{"compound": "Mg5Ga2Al", "space_group": "P63/mmc", "method": "DFT-r2SCAN", "ħω_p [eV]": 4.77, "v_F,rms [×10⁵ m/s]": 8.21, "electrical resistivity times electron MFP [×10⁻¹⁶ Ω m²]": 18.4, "ω_p,min [eV]": 3.73, "Drude plasma energy (maximum over directions) [eV]": 5.21, "best-axis ρλ [×10⁻¹⁶ Ω m²]": 15.7}
{"compound": "GaHfPd6", "space_group": "P4/mmm", "method": "DFT-r2SCAN", "ħω_p [eV]": 3.69, "v_F,rms [×10⁵ m/s]": 5.27, "electrical resistivity times electron MFP [×10⁻¹⁶ Ω m²]": 21.7, "ω_p,min [eV]": 3.61, "Drude plasma energy (maximum over directions) [eV]": 3.86, "best-axis ρλ [×10⁻¹⁶ Ω m²]": 19.8}
{"compound": "Y5Ag2Bi", "space_group": "I4/mcm", "method": "DFT-r2SCAN", "ħω_p [eV]": 2.07, "v_F,rms [×10⁵ m/s]": 2.23, "electrical resistivity times electron MFP [×10⁻¹⁶ Ω m²]": 27.9, "ω_p,min [eV]": 1.84, "Drude plasma energy (maximum over directions) [eV]": 2.47, "best-axis ρλ [×10⁻¹⁶ Ω m²]": 21.0}
{"compound": "Mg2ZnIn2", "space_group": "Amm2", "method": "DFT-r2SCAN", "ħω_p [eV]": 8.60, "v_F,rms [×10⁵ m/s]": 12.7, "electrical resistivity times electron MFP [×10⁻¹⁶ Ω m²]": 8.91, "ω_p,min [eV]": 7.77, "Drude plasma energy (maximum over directions) [eV]": 9.22, "best-axis ρλ [×10⁻¹⁶ Ω m²]": 7.98}